tetragonal MgXe2 (space group P4/nmm) was studied in r2SCAN+rVV10, where its ε″ (interband, 0.5 eV) equals 16, its ε″ (interband, 0.75 eV) equals 25, its ε″ (interband, 1 eV) equals 5.1, its ε″ (interband, 1.25 eV) equals 2.2, its ε″ (interband, 1.5 eV) equals 1.1 and its ε″ (interband, 2 eV) equals 0.39. Ca2S (space group R-3m) was studied in r2SCAN+rVV10, where its ε″ (interband, 0.5 eV) equals 29, its ε″ (interband, 0.75 eV) equals 8.9, its ε″ (interband, 1 eV) equals 8.3, its ε″ (interband, 1.25 eV) equals 9.8, its ε″ (interband, 1.5 eV) equals 8.8 and its ε″ (interband, 2 eV) equals 2.1. Within r²SCAN, monoclinic Sr2In2Al (space group C2/m) is found to have an ε″ (interband, 0.5 eV) of 26, an ε″ (interband, 0.75 eV) of 21, an ε″ (interband, 1 eV) of 19, an ε″ (interband, 1.25 eV) of 22, an ε″ (interband, 1.5 eV) of 26 and an ε″ (interband, 2 eV) of 21. Within r²SCAN, IrCuZn (space group C2/m) is found to have an ε″ (interband, 0.5 eV) of 99, an ε″ (interband, 0.75 eV) of 55, an ε″ (interband, 1 eV) of 49, an ε″ (interband, 1.25 eV) of 35, an ε″ (interband, 1.5 eV) of 25 and an ε″ (interband, 2 eV) of 21. tetragonal Nb3Ru4Cu (space group I4/mmm) was studied in r²SCAN, where its ε″ (interband, 3 eV) equals 35 and its ε″ (interband, 5 eV) equals 14. Within r²SCAN, tetragonal BaNi2P2 (space group I4/mmm) is found to have an ε″ (interband, 0.5 eV) of 38, an ε″ (interband, 0.75 eV) of 20, an ε″ (interband, 1 eV) of 10, an ε″ (interband, 1.25 eV) of 6.9, an ε″ (interband, 1.5 eV) of 7.8 and an ε″ (interband, 2 eV) of 5.1. Within r²SCAN, orthorhombic ZrBe (space group Cmcm) is found to have an ε″ (interband, 0.5 eV) of 71, an ε″ (interband, 0.75 eV) of 56, an ε″ (interband, 1 eV) of 34, an ε″ (interband, 1.25 eV) of 22, an ε″ (interband, 1.5 eV) of 18 and an ε″ (interband, 2 eV) of 14. orthorhombic TiCu2Ga3 (space group Cmmm) was studied in r²SCAN, where its ε″ (interband, 0.5 eV) equals 36, its ε″ (interband, 0.75 eV) equals 21, its ε″ (interband, 1 eV) equals 22, its ε″ (interband, 1.25 eV) equals 24, its ε″ (interband, 1.5 eV) equals 18 and its ε″ (interband, 2 eV) equals 21. orthorhombic hafnium monoboride (HfB) (space group Cmcm) was studied in r²SCAN, where its ε″ (interband, 0.5 eV) equals 8.6, its ε″ (interband, 0.75 eV) equals 8.0, its ε″ (interband, 1 eV) equals 8.0, its ε″ (interband, 1.25 eV) equals 9.0, its ε″ (interband, 1.5 eV) equals 12 and its ε″ (interband, 2 eV) equals 17. Within r²SCAN, ScTiNi4 (space group F-43m) is found to have an ε″ (interband, 0.5 eV) of 107, an ε″ (interband, 0.75 eV) of 57, an ε″ (interband, 1 eV) of 47, an ε″ (interband, 1.25 eV) of 71, an ε″ (interband, 1.5 eV) of 54 and an ε″ (interband, 2 eV) of 19. Within r²SCAN, Ca6Ga5 (space group Immm) is found to have an ε″ (interband, 0.5 eV) of 74, an ε″ (interband, 0.75 eV) of 58, an ε″ (interband, 1 eV) of 38, an ε″ (interband, 1.25 eV) of 28, an ε″ (interband, 1.5 eV) of 15 and an ε″ (interband, 2 eV) of 8.0. Within r²SCAN, monoclinic BaAuSn2 (space group C2/c) is found to have an ε″ (interband, 3 eV) of 13 and an ε″ (interband, 5 eV) of 5.8.